DFT results

With PET-MAD-S 1.6 (machine-learned potential), we obtain for infinite-layer CaCuO$_{2}$ (uniaxial strain ∥ [110]: -0.75%) a lowest optical-branch frequency at the BZ center (negative for an imaginary mode) of 112.6 cm⁻¹. With TM, we obtain for TiCoNi [Imma, no. 74] a density of states N(E) averaged over approximately E$_{F}$ ± 0.4 eV of 1.252 states/eV per atom, a spin polarization near the Fermi level of -19.38 % and a largest on-site spin moment of 0.911 μB. Calculations on Fe$_{6}$PbSi [P4/mmm, no. 123] with AM05 yield a density of states N(E) averaged over approximately E$_{F}$ ± 0.2 eV of 0.806 states/eV per atom, a spin polarization near the Fermi level of -35.48 % and a largest on-site spin moment of 2.625 μB. Calculations on Zr$_{2}$Pt$_{3}$Al [R$\bar{3}$m, no. 166] with MACE-MPA-0 (machine-learned potential) yield a Hill-averaged shear modulus G$_{H}$ of 79.24 GPa, a polycrystalline Young's modulus (Hill) of 207.1 GPa, a single-crystal elastic constant C11 of 331.0 GPa, a single-crystal elastic constant C12 of 114.2 GPa, a single-crystal elastic constant C13 of 112.9 GPa and a single-crystal elastic constant C33 of 272.4 GPa. Calculations on LaRu$_{2}$Al$_{2}$B [P4/mmm, no. 123] with BEEF-vdW yield a density of states N(E) averaged over approximately E$_{F}$ ± 0.2 eV of 0.366 states/eV per atom. With PET-OMat-S (machine-learned potential), we obtain for MoPt$_{2}$Zn [P4/mmm, no. 123] a Hill-averaged shear modulus G$_{H}$ of 86.47 GPa, a polycrystalline Young's modulus (Hill) of 227.4 GPa, a single-crystal elastic constant C11 of 367.9 GPa, a single-crystal elastic constant C12 of 109.6 GPa, a single-crystal elastic constant C13 of 158.5 GPa and a single-crystal elastic constant C33 of 264.9 GPa. Calculations on Ag$_{8}$Al [I4/mmm, no. 139] (-3% isotropic strain within the (110) plane) with EAM (force field) yield an average volume per atom of 16.8 Å³/atom. Calculations on TaNb$_{3}$Ni$_{4}$Ga$_{4}$ [P$\bar{4}$3m, no. 215] with PBEsol yield a Hill-averaged shear modulus G$_{H}$ of 90.48 GPa, a polycrystalline Young's modulus (Hill) of 231.7 GPa, a maximum phonon frequency at Γ (simulation cell) of 278.4 cm⁻¹, a mixing energy relative to TaNiGa and NbNiGa in the F$\bar{4}$3m structure of -0.230 meV/atom, a Poisson's ratio (Voigt–Reuss–Hill average) of 0.281 and a speed of sound (longitudinal, polycrystalline) of 5.798 km s⁻¹.